DFT results

F9Mn2PbRb3 in P-3m1, no. 164 / r2SCAN+U / enthalpy of formation -2.91 eV per atom